Computed values

Calculations on NaPbF3 (sodium lead fluoride) in R3c, No. 161 with r²SCAN+rVV10 yield a density of 6.24 g/cm³, an energy above competing phases of 30 meV/atom and a cohesive energy of 4.10 eV/atom.
Calculations on CsPtPS4 in I4/mcm, No. 140 with PBE yield a density of 3.33 g/cm³, an energy above competing phases of -25 meV/atom and a cohesive energy of 3.81 eV/atom.
With r²SCAN+rVV10, we obtain for the Ca-Pd-Bi compound CaPdBi in Pnma, No. 62 a density of 8.28 g/cm³, an energy above competing phases of -57 meV/atom, a cohesive energy of 3.89 eV/atom and a states at Fermi level of 0.47 per eV per atom.
With r²SCAN+rVV10, we obtain for (H3O)4K3Li(SO4)4 in Pc, No. 7 a density of 2.15 g/cm³ and a cohesive energy of 4.02 eV/atom.